First-principles data

Task: estimate the SevenNet-0 (machine-learned potential) result for InAlO₃ (0 1 0) (space group Cc) (d_slab = 6.1 Å).
Answer: surface energy 1.14 J/m^2

Q: What does r2SCAN give for L12 Pt₃Cd (1 1 1) (d_slab = 11.5 Å)?
A: The surface energy is 1.35 J/m^2.

Task: estimate the PBEsol result for rocksalt titanium nitride (1 1 0) (d_slab = 4.5 Å).
Answer: surface energy 3.16 J/m^2

Task: estimate the PBEsol result for ordered Cd₀.₂Zn₀.₈Se₀.₆Te₀.₄ (11-20) (space group R3m) (d_slab = 6.2 Å).
Answer: surface energy 0.30 J/m^2

Q: What does PBE give for the (010) surface of InAl3As4 (space group Cm) (10.2 Å film) (remark: doubtful: it includes the strain energy of another functional's geometry)?
A: The surface energy is 0.63 J/m^2.

Q: What does revPBE give for alpha-gallium oxide (0001) (space group R-3c) (d_slab = 9.0 Å) (remark: doubtful: it includes the strain energy of another functional's geometry)?
A: The surface energy is 0.79 J/m^2.

Task: estimate the revPBE+D3 result for ordered Cd₀.₄Hg₀.₄Zn₀.₂S (1 0 0) (space group Imm2) (d_slab = 4.1 Å).
Answer: surface energy 0.49 J/m^2

Task: estimate the PBE result for Al₂NP (11-20) (space group P3m1) (d_slab = 8.7 Å).
Answer: surface energy 0.28 J/m^2

Q: What does LDA give for PbSnSb₂ (11-20) (space group R3m) (d_slab = 8.3 Å)?
A: The surface energy is 0.42 J/m^2.

Task: estimate the LDA result for NaCl-type ytterbium telluride (0 0 1) (d_slab = 15.6 Å) (remark: doubtful: it includes the strain energy of another functional's geometry).
Answer: surface energy 0.53 J/m^2

Q: What does PBE give for the (1 1 0) surface plane of clausthalite (lead selenide) (d_slab = 6.6 Å)?
A: The surface energy is 0.51 J/m^2.

Task: estimate the r2SCAN result for ordered In₀.₆Ga₀.₄P₀.₆As₀.₄ (11-20) (space group R3m) (d_slab = 4.1 Å) (remark: doubtful: it includes the strain energy of another functional's geometry).
Answer: surface energy 0.53 J/m^2